DFT-HSE06 gives UCoP2 in #129 (+1% uniaxial strain along [001]) (remark: doubtful) an E(ε) − E(0) of 0.834 meV/atom and a tension-positive uniaxial stress of 1.782 GPa.
DFT-PBEsol gives InAlS3 in #161 (+2% biaxial strain in the (0001) plane) an E(ε) − E(0) of 8.463 meV/atom and a ⟨σ_∥⟩ (tension positive) of 3.490 GPa.
rigid-ion Morse (force field) gives Sr3Al2O6 in I4/mmm (-1.2% biaxial strain in the (100) plane) an E(ε) − E(0) of 1.171 meV/atom and a ⟨σ_∥⟩ (tension positive) of -1.235 GPa.
SevenNet-l3i5 (machine-learned potential) predicts that Na4LiI5 in #166 (-2% biaxial strain in the (11-20) plane) has an E(ε) − E(0) of 2.415 meV/atom and a ⟨σ_∥⟩ (tension positive) of -0.592 GPa.